Computed values

The reaction Hf-O + H2O → Hf-OH + H-O of one molecule with one Hf-O bond in a-Hf$_{2}$Si$_{2}$O$_{5}$N$_{2}$ (at one 2.11 Å bond picked as typical, with the attacked Hf bonded to 4 O and 2 N, and the leaving O to 1 Si and 2 Hf at angles of 97° and 100° to the bond, at the transition state) was studied in r2SCAN+rVV10 (remark: a learned potential made the glass; other bonds change too; the attacked bond doesn't fully break; a higher saddle may lie on the way), where its partial charge of the attacked hafnium from Bader analysis equals 2.53 e, its leaving O Bader charge equals -1.45 e, its atoms-in-molecules (AIM) net charge of the molecule's oxygen equals -1.34 e and its transferred-H Bader charge equals 0.62 e. The reaction Hf-O + H2 → Hf-H + H-O of one molecule with one Hf-O bond in amorphous HfO2 (at one 1.91 Å bond picked for a low product, with the attacked Hf bonded to 6 O, and the leaving O to 2 Hf at an angle of 140° to the bond, with the molecule beside it, before it reacts) was studied in r2SCAN+rVV10 (remark: a learned potential made the glass; other bonds change too), where its partial charge of the attacked hafnium from Bader analysis equals 2.62 e, its leaving O Bader charge equals -1.21 e, its net Bader charge on the reacting molecule's attacking H equals -0.08 e and its transferred-H Bader charge equals 0.06 e.